| formula | system | method | lowest Hirshfeld spin population on one vinyl ligand | highest Hirshfeld spin population on one vinyl ligand |
|---|---|---|---|---|
| gaseous VH(vinyl)3 | name: hydridotrivinylvanadium | ωB97X-D3(BJ) | 0.00 | 0.06 |